Simulation summary

RPBE//rev-vdW-DF2 gives the bond-breaking step that turns adsorbed AlH2(CH3) into adsorbed AlH(CH3) plus hydrogen adatom on Al/Ir-terminated IrAl(110) (remark: this method puts whole depositions too far uphill; a bond is so stretched that an adsorbate may be little more than its pieces) a ΔE_r (each adsorbed species calculated separately) of -0.21 eV.
B2GP-PLYP-D3(BJ)//ωB97X-D3(BJ) gives cleavage of the WCl4(C2H4)–O bond in gas-phase WOCl4(C2H4) (remark: not checked against measurements; a ground state's spin is unsure) a bond strength (BDE, 0 K) of 5.98 eV.